InAlAsSb (Pmm2, no. 25), neutral point defect V_Al, 32-atom cell / DFT (PBE) / calculated gap between filled and empty levels 0.000 eV
ZnSiO3 (Imm2, no. 44), point defect N_O (site 4 of 4), 8.33% N / PBEsol0 / calculated gap between filled and empty levels 2.892 eV / net spin moment of the cell 1 μB / largest spin moment on one atom 0.554 μB
indium gallium aluminum arsenide (In2Ga2AlAs5) (R3m, no. 160), neutral point defect Al_As (next to 1 Al and 3 In), 40-atom cell / hybrid DFT (HSE06) / calculated gap between filled and empty levels 0.000 eV
tungsten molybdenum telluride (WMoTe4) (P-6m2, no. 187), point defect P_Te (next to 3 W), 1 in 16 / HSEsol / calculated gap between filled and empty levels 0.000 eV
Co4SiGe3 (R3, no. 146) / rev-vdW-DF2 / calculated gap between filled and empty levels 0.000 eV
magnesium cadmium zinc telluride (Mg2CdZnTe4) (P3m1, no. 156), point defect In_Zn, 1 in 4 / hybrid DFT (HSE06) / calculated gap between filled and empty levels 0.000 eV
indium gallium oxide (InGaO3) (R-3, no. 148), neutral point defect Cu_i, 40-atom cell / DFT (PBEsol) / calculated gap between filled and empty levels 0.000 eV / calculated widest gap near the Fermi level 0.214 eV [measured: undoped InGaO3 (β-Ga2O3 type, C2/m): band gap = 3.3 eV (approximate)]
CdHgS2 (Cm), under -2.4% of biaxial strain in the (10-10) plane / DFT (PBEsol) / calculated gap between filled and empty levels 0.108 eV
SnGe3Se2Te2 (Pm), neutral Te-on-Ge antisite (site 2 of 3), 32-atom cell / DFT (LDA) / calculated gap between filled and empty levels 0.154 eV
cadmium mercury telluride (CdHgTe2) (P3m1, no. 156), neutral point defect V_Te (next to 3 Cd and 1 Hg), 36-atom cell / DFT (PBE) / calculated gap between filled and empty levels 0.137 eV
InGa3Sb4 (Amm2), neutral Sb vacancy (next to 4 Ga), 32-atom cell / DFT (PBE) / calculated gap between filled and empty levels 0.000 eV
BiSb5Se3Te6 (P1, no. 1) / TPSS / calculated gap between filled and empty levels 0.098 eV
aluminum oxide (Al6O) (R-3m, no. 166), point defect F_O, 1 in 4 / DFT (r2SCAN) / calculated gap between filled and empty levels 0.000 eV
BiSbSeTe2 (R3m, no. 160), point defect Ge_Sb, 1 in 7 / r²SCAN+rVV10 / calculated gap between filled and empty levels 0.000 eV
scandium indium nitride (Sc5InN6) (P-3m1, no. 164), point defect Si_N (site 3 of 3), 4.17% Si / TPSS / calculated gap between filled and empty levels 0.000 eV
copper indium aluminum oxide (Cu4In3AlO8) (P2/m, no. 10), point defect Zn_Cu (site 2 of 2), 25% Zn / DFT (PBE) / calculated gap between filled and empty levels 0.000 eV
Ga2Al3As4Sb (Cm, no. 8), neutral point defect V_As (site 2 of 4), 30-atom cell / DFT (LDA) / calculated gap between filled and empty levels 0.000 eV
silver oxide (AgO) (I41/a, no. 88), neutral point defect O_i, 32-atom cell / DFT (PBEsol) / calculated gap between filled and empty levels 0.000 eV
indium telluride (InTe) (P-6m2, no. 187) / PBEsol+D3(BJ) / calculated gap between filled and empty levels 0.108 eV
CdSbS2Br (C2/m, no. 12), point defect Si_Sb, 25% Si / PBE+D3(BJ) / calculated gap between filled and empty levels 0.403 eV
cesium sulfide (Cs2S3) (Cmc21, no. 36), point defect As_S (7-fold site), 16.7% As / PBEsol0 / calculated gap between filled and empty levels 2.003 eV / net spin moment of the cell 1 μB / largest spin moment on one atom 0.303 μB
Rb2GeS3 (C2/m, no. 12), point defect N_S (6-fold site), 5.56% N / HSE06@PBE / calculated gap between filled and empty levels 2.314 eV / net spin moment of the cell 1 μB / largest spin moment on one atom 0.292 μB
Na2LiSbO4 (P-6m2, no. 187), neutral point defect V_O (next to 1 Sb), under -1% of biaxial strain in the (0001) plane (on the ordered crystal's own axes), 32-atom cell / hybrid DFT (HSE06) / calculated gap between filled and empty levels 0.800 eV
InGaAsBi (R3m, no. 160), neutral point defect V_Ga, 28-atom cell / PW91 / calculated gap between filled and empty levels 0.000 eV